DFT results

We ran r²SCAN on r²SCAN+rVV10 geometries on 2H-MoS2 (P63/mmc) with N on 2.08% of the S sites (7.7×10²⁰ cm⁻³) (bulk layered crystal, periodic array of neutral dopants, at the undoped r2SCAN+rVV10 lattice, no spin-orbit coupling) (remark: not checked against measurements) and found that its E_V − E_F is 0.307 eV and its Fermi level position below the conduction band minimum is 1.234 eV.
We ran LAK on r²SCAN+rVV10 geometries on 2H-MoTe2 (space group P63/mmc) with V replacing 3.12% of the Mo atoms (4.1×10²⁰ cm⁻³) (layered crystal in bulk form, neutral dopant superlattice, r2SCAN+rVV10 cell parameters of the undoped host, SOC excluded) (remark: not checked against measurements; the sampled k-points may miss some valleys) and found that its Fermi energy below the valence band edge for jellium doping of the pure host to the same hole density is 0.106 eV.
When AlSb (F-43m) with C on 3.12% of the Sb sites (5.4×10²⁰ cm⁻³) (periodic array of neutral dopants, at the undoped r2SCAN+rVV10 lattice, no spin-orbit coupling) is calculated with r2SCAN (remark: not checked against measurements), the Fermi energy below the valence band edge for jellium doping of the pure host to the same hole density is 0.174 eV.
We ran LAK on r²SCAN geometries on ZnTe (F-43m) with Sb on 3.12% of the Te sites (5.6×10²⁰ cm⁻³) (periodic array of neutral dopants, at the undoped r2SCAN+rVV10 lattice, no spin-orbit coupling) (remark: not checked against measurements) and found that its Fermi energy below the valence band edge for jellium doping of the pure host to the same hole density is 0.161 eV.
We ran TASK on r²SCAN geometries on CdTe (F-43m) with Li on 1.56% of the Cd sites (2.3×10²⁰ cm⁻³) (periodic array of neutral dopants, at the undoped r2SCAN+rVV10 lattice, no spin-orbit coupling) (remark: not checked against measurements) and found that its valence band maximum minus Fermi energy for the pristine crystal with an equal number of holes in the rigid-band picture is 0.081 eV and its rigid-band density of states at the Fermi level of the undoped host at the same hole concentration is 4.3e+21 per eV per cm³.
When substitutional Ge_(1−x)Cd_x (Fd-3m, x = 3.12%, [Cd] = 1.4×10²¹ cm⁻³) (periodic arrangement of neutral dopant atoms, undoped bulk r2SCAN cell dimensions, without spin-orbit coupling, E_CBM evaluated at L) is calculated with TASK on r²SCAN geometries (remark: not checked against measurements), the Fermi energy below the valence band edge for jellium doping of the pure host to the same hole density is 0.791 eV.
When bulk CdTe (F-43m) in which 6.25% of the cadmium sites are occupied by sodium (impurity density 9.0×10²⁰ cm⁻³) (periodically arranged neutral impurities, cell dimensions from r2SCAN+rVV10 for the undoped crystal, no spin-orbit interaction) is calculated with r2SCAN (remark: not checked against measurements), the valence band maximum minus Fermi energy for the pristine crystal with an equal number of holes in the rigid-band picture is 0.198 eV and the rigid-band density of states at the Fermi level of the undoped host at the same hole concentration is 7.1e+21 per eV per cm³.
When GaSb (F-43m) with 6.25% of the Ga atoms replaced by Mg (1.1×10²¹ cm⁻³) (periodically arranged neutral impurities, cell dimensions from r2SCAN+rVV10 for the undoped crystal, no spin-orbit interaction) is calculated with TASK on r²SCAN geometries (remark: not checked against measurements), the valence band maximum minus Fermi energy for the pristine crystal with an equal number of holes in the rigid-band picture is 0.415 eV and the rigid-band density of states at the Fermi level of the undoped host at the same hole concentration is 4.5e+21 per eV per cm³.